BiSbTe3 (P2/m), at 1 GPa; DFT-LDA (remark: doubtful: the gap is so narrow that the bands may be crossed or inverted); calculated smallest valence-to-conduction band gap at the same k-point 0.098 eV
CsRbSF6 (P3m1); HSE06 hybrid DFT (remark: doubtful); hole effective mass mh* harmonically averaged over directions 3.140 m_e
Ti₃Nb₂Co (P4/mmm); GGA-PBEsol; volume per atom 15.4 A^3/atom
ordered SrZn₂Al₀.₅Ga₀.₅Ge (Amm2); OFR2; volume per atom 19.7 A^3/atom
ScZrZn₂ (P4/mmm); GGA-PBEsol; wavenumber of the lowest-lying optical phonon at the Brillouin zone centre (negative if imaginary) 139.9 cm^-1; ab-plane electron-phonon resistivity at 300 K 49.35 μΩ cm; phonon-limited resistivity along the c axis at 300 K 65.69 μΩ cm; electron-phonon mass enhancement parameter λ 0.440; electron mean free path (EMFP) at 300 K 3.055 nm
Ti₂VSi₂Ge (Cmmm); GGA-PBEsol; longitudinal wave velocity of the polycrystalline aggregate 6.319 km s⁻¹; isotropic aggregate VS 3.080 km s⁻¹; ΘD (elastic) 426.9 K
ordered Ga₁.₅Al₀.₅PBi (R3m); PET-OMat-S (machine-learned potential); bulk modulus 48 GPa
MgSnCu3Ag (R3m); HSE12s; volume per atom 16.1 A^3/atom
CoZnSi (P2₁/m), lattice parameters set to CoAlSi values; HSE06 hybrid DFT; density of states within about 0.2 eV of the Fermi energy 0.306 states/eV per atom
ordered Sn₀.₁₂₅Ge₀.₂₅Si₀.₆₂₅ (P3m1); r2SCAN meta-GGA; calculated bandgap energy 0.00 eV
WHfMoO6 (P1); DFT-LDA (remark: not the ground state); magnetic moment per atom 0.00 Bohr magnetons per atom
barium orthogermanate (Fddd); SCAN+rVV10; electron effective mass m* 0.40 m_e
ordered HgAs₁.₅P₀.₅ (Pc); r2SCAN meta-GGA; theoretical density 6.877 g/cc; average distance from each atom to its closest neighbor 2.427 Å; a 5.457 Å; cell parameter along the b axis 10.24 Å; unit-cell parameter c 7.863 Å; β (conventional cell) 133.8 °
BaLaPt₂Bi₂ (P-3m1); HSE06 hybrid DFT; calculated bandgap energy 0.00 eV
LaIn₃Cu₄O₈ (R-3m); PET-OMAD-S (machine-learned potential); G_VRH 25.39 GPa; Young's modulus (Voigt–Reuss–Hill average) 71.02 GPa; single-crystal elastic constant C11 136.8 GPa; single-crystal elastic constant C12 74.82 GPa; single-crystal elastic constant C13 108.3 GPa; single-crystal elastic constant C33 296.4 GPa
ordered MgS₀.₆Se₀.₂Te₀.₂ (Imm2), shear strain of +4.5% between the [100] and [010] directions; GGA-PBEsol; calculated bandgap energy 1.61 eV
InGa2Al (P4/mmm); OFR2 (remark: doubtful); average Fermi velocity 11.28 10⁵ m/s
CsAu3Se2 (P-3m1), on the lattice of CsAu3Te2; MS2; calculated smallest valence-to-conduction band gap at the same k-point 2.937 eV
RePd₂PtO₆ (Cmmm); r2SCAN meta-GGA; heat of formation -0.65 eV/atom
Mg₂Cu₃P (R-3m), lattice parameters set to Mg₂Cu₃As values; HSE06 hybrid DFT; density of states within about 0.2 eV of the Fermi energy 0.257 states/eV per atom
ZrNiZnAl (P-3m1); HSE06 hybrid DFT; volume per atom 15.6 A^3/atom
rubidium hexafluoroiridate(V) (R-3m); GGA-PBEsol; magnetic moment per atom 0.25 Bohr magnetons per atom
Mg₂GeSe₄ (Fd-3m), pressure: 4.5 GPa; r2SCAN meta-GGA; calculated bandgap energy 0.00 eV [experimental value: Mg2GeSe4 (orthorhombic, Pnma) at ambient pressure: band gap 2.02 eV (single crystal)]
Na8SeO3 (Pm-3m); GGA-PBEsol; static dielectric constant κ 9.5
V3Ge (P4/mmm); DFT-LDA (remark: doubtful: it includes the strain energy of another functional's geometry); heat of formation -0.26 eV/atom [experimental value: V3Ge (cubic, Pm-3n): formation enthalpy -141.2 kJ/mol (298 K)]
ordered Rb₀.₇₅K₀.₂₅BrF (Amm2); r2SCAN meta-GGA; theoretical density 3.668 g/cc; average distance from each atom to its closest neighbor 2.527 Å; a 5.652 Å; cell parameter along the b axis 5.652 Å; unit-cell parameter c 19.59 Å; average distance from K to its 5 nearest neighbors 2.784 Å
HfIr₂Ga (I4/mmm), biaxially strained by -2.4% in the (001) plane; vdW-DF-cx; wavenumber of the lowest-lying optical phonon at the Brillouin zone centre (negative if imaginary) 127.7 cm^-1
wurtzite beryllium sulphide, pressure: 3 GPa; HSEsol; calculated smallest valence-to-conduction band gap at the same k-point 6.169 eV
AuCu₂In (Pmmm), lattice parameters set to AuAg₂In values; GGA-PBEsol; density of states within about 0.2 eV of the Fermi energy 0.317 states/eV per atom; average Fermi velocity 11.03 10⁵ m/s; direction-averaged Drude plasma frequency 8.121 eV; direction-averaged ρλ 8.892 10⁻¹⁶ Ω m²
RbSc₂Cl₇ (Cmmm); r²SCAN+D3(BJ)-ATM; wavenumber of the lowest-lying optical phonon at the Brillouin zone centre (negative if imaginary) 46.36 cm^-1; direction-averaged optical dielectric constant 3.470; polarization-averaged long-wavelength refractive index 1.863
Mg₃Zn₂CdCl₆ (C2/m); GGA-PBEsol (remark: doubtful: it relaxed to a cell whose proportions differ from the given one's by over 8%); heat of formation -1.19 eV/atom
In3Ga3P4Sb2 (P3m1), +1.5% shear strain between [11-20] and [1-100]; r2SCAN meta-GGA; ΔE vs. the undeformed cell 0.685 meV/atom; shear stress σs 0.567 GPa